Simulation summary

r2SCAN run on tetragonal BaTiO3 in #99, tetragonal perovskite structure, in tension along [101], other stresses relaxed (remark: in r2SCAN the structure is unstable, or nearly so, even before it's strained; past the peak, where the crystal may have given way) finished: transverse strain perpendicular to the loading direction and to [010] at 12.8% tensile strain = 3.9 %
r2SCAN run on hexagonal Pd2Si in #189, Fe2P-type structure, in tension along [10-10], other stresses relaxed finished: transverse strain along [-12-10] at 1% tensile strain = -0.3 %, transverse strain along [-12-10] at 2.5% tensile strain = -0.7 %
r2SCAN run on ZrB2 in P6/mmm, AlB2-type structure, in tension along [10-10], other stresses relaxed finished: transverse strain along [-12-10] at 12.5% tensile strain = -1.1 %
PBEsol run on cubic CoFe in #221, in tension along [100], other stresses relaxed finished: transverse strain perpendicular to the loading direction and to [010] at 1% tensile strain = -0.4 %, transverse strain perpendicular to the loading direction and to [010] at 2.5% tensile strain = -0.9 %, transverse strain perpendicular to the loading direction and to [010] at 5% tensile strain = -1.9 %, transverse strain perpendicular to the loading direction and to [010] at 7.5% tensile strain = -2.9 %, transverse strain perpendicular to the loading direction and to [010] at 10% tensile strain = -3.9 %, transverse strain perpendicular to the loading direction and to [010] at 11.2% tensile strain = -4.5 %
r2SCAN run on Ru in Fm-3m, under a constant hydrostatic pressure of 8 GPa, in tension along [111], other stresses relaxed, stress and strain counted from the hydrostatic state finished: transverse strain along [1-10] at 1% tensile strain = -0.2 %, transverse strain along [1-10] at 2.5% tensile strain = -0.5 %
r2SCAN run on hexagonal Ge3N4 in #176, β-Si3N4-type structure, in tension along [2-1-10], other stresses relaxed finished: transverse strain perpendicular to the loading direction and to [0001] at 15% tensile strain = -6.6 %, transverse strain perpendicular to the loading direction and to [0001] at 17.5% tensile strain = -7.7 %, transverse strain perpendicular to the loading direction and to [0001] at 18.8% tensile strain = -8.2 %, transverse strain perpendicular to the loading direction and to [0001] at 19.4% tensile strain = -8.7 %
r2SCAN run on TiAl in P4/mmm, L10 structure, in compression along [110], other stresses relaxed (remark: past the first instability in r2SCAN) finished: transverse strain along [001] at 26% compressive strain = 10.4 %, transverse strain along [001] at 28% compressive strain = 11.2 %, transverse strain along [001] at 30% compressive strain = 11.8 %
r2SCAN run on cubic BAs in #216, under a constant hydrostatic tension of 2 GPa, in tension along [111], other stresses relaxed, stress and strain counted from the hydrostatic state finished: transverse strain along [1-10] at 1% tensile strain = -0.1 %, transverse strain along [1-10] at 2.5% tensile strain = -0.2 %, transverse strain along [1-10] at 5% tensile strain = -0.3 %, transverse strain along [1-10] at 7.5% tensile strain = -0.4 %, transverse strain along [1-10] at 10% tensile strain = -0.5 %, transverse strain along [1-10] at 12.5% tensile strain = -0.5 %
r2SCAN run on Y2O3 in Ia-3, bixbyite-type structure, in tension along [110], other stresses relaxed finished: transverse strain perpendicular to the loading direction and to [001] at 1% tensile strain = -0.2 %, transverse strain perpendicular to the loading direction and to [001] at 2.5% tensile strain = -0.5 %, transverse strain perpendicular to the loading direction and to [001] at 5% tensile strain = -0.9 %, transverse strain perpendicular to the loading direction and to [001] at 7.5% tensile strain = -1.3 %, transverse strain perpendicular to the loading direction and to [001] at 10% tensile strain = -1.6 %, transverse strain perpendicular to the loading direction and to [001] at 12.5% tensile strain = -2.0 %
r2SCAN run on orthorhombic NiGe in #62, MnP-type structure, axes b < a < c, in tension along [100], other stresses relaxed finished: transverse strain perpendicular to the loading direction and to [010] at 26.2% tensile strain = -1.7 %, transverse strain perpendicular to the loading direction and to [010] at 27.5% tensile strain = -2.5 %
r2SCAN run on cubic CdTe in #216, in compression along [111], other stresses relaxed finished: transverse strain along [1-10] at 12% compressive strain = 3.7 %, transverse strain along [1-10] at 14% compressive strain = 4.3 %, transverse strain along [1-10] at 16% compressive strain = 4.9 %, transverse strain along [1-10] at 18% compressive strain = 5.5 %, transverse strain along [1-10] at 20% compressive strain = 6.1 %, transverse strain along [1-10] at 22% compressive strain = 6.6 %
r2SCAN run on TaAl3 in I4/mmm, D022 structure, in tension along [101], other stresses relaxed finished: transverse strain perpendicular to the loading direction and to [010] at 1% tensile strain = -0.1 %, transverse strain perpendicular to the loading direction and to [010] at 2.5% tensile strain = -0.3 %, transverse strain perpendicular to the loading direction and to [010] at 5% tensile strain = -0.5 %, transverse strain perpendicular to the loading direction and to [010] at 7.5% tensile strain = -0.7 %, transverse strain perpendicular to the loading direction and to [010] at 10% tensile strain = -0.8 %, transverse strain perpendicular to the loading direction and to [010] at 12.5% tensile strain = -0.9 %